First-principles data

At the RPBE//rev-vdW-DF2 level, adsorbed C₆H₆ on Ir(211) (remark: the same calculation in rev-vdW-DF2 missed its lab check on binding energies) shows an adsorption Gibbs free energy ΔG_ads(T, p) at T = 200 °C and p = 10 Pa, harmonic approximation of 0.20 eV, an adsorption Gibbs free energy ΔG_ads(T, p) at T = 300 °C and p = 10 Pa, harmonic approximation of 0.48 eV and an adsorption Gibbs free energy ΔG_ads(T, p) at T = 400 °C and p = 10 Pa, harmonic approximation of 0.74 eV.